Compound & Space group & System & Theory & Remark & Result \\
\hline
Pt$_3$GeSi & Cmcm, orthorhombic & -1% biaxial strain in the (001) plane & DFT (r2SCAN) & doubtful & density of states within about 0.2 eV of the Fermi level 0.315 states/eV per atom; energy relative to the unstrained cell 1.873 meV/atom \\
Pb$_2$MgMoO$_6$ & I4/m, tetragonal & -1% biaxial strain in the (001) plane & DFT (PBE) & - & hole mass (harmonic mean over directions) 0.516 m_e; energy relative to the unstrained cell 1.590 meV/atom; mean in-plane stress, positive in tension -1.788 GPa \\
monoclinic ZrO2 & P21/c & - & DFT (PBE) & - & shortest distance from Zr to another atom 2.052 Å \\
L10 FePd & P4/mmm & at 7.5 GPa & MEAM (force field) & without LO-TO splitting & top optical phonon 186 cm⁻¹ \\